## Na2BiSbS4 in P2/m
r2SCAN meta-GGA results
formation enthalpy: -0.81 eV atom⁻¹

## Li2 Pd1 Si1 in No. 216
DFT (PBE) results
formation enthalpy: -0.55 eV atom⁻¹

## La1 Ni1 Si1 in No. 109
r2SCAN+rVV10 results
formation enthalpy: -0.73 eV atom⁻¹

## SrLu2O(BO3)2 in Pnma
r2SCAN meta-GGA results
formation enthalpy: -3.26 eV atom⁻¹

## As1 Ge1 H1 in No. 156
HSE06+D3 results
formation enthalpy: 0.10 eV atom⁻¹

## LiAuAl in P63/mmc
r2SCAN meta-GGA results
formation enthalpy: -0.55 eV atom⁻¹

## chalcopyrite BeGeN2
HSE06 hybrid DFT results
formation enthalpy: -0.68 eV atom⁻¹

## Bi1 Na3 O4 in No. 13
r2SCAN meta-GGA results
formation enthalpy: -1.53 eV atom⁻¹
lab value: formation enthalpy = -291 kcal/mol (298 K)